With vdW-DF2, we obtain for S(ads) on bare Cu(111), atomic adsorption (coverage 1.14 per nm²) a d_min(S_ads-Cu_surf) of 2.27 Å.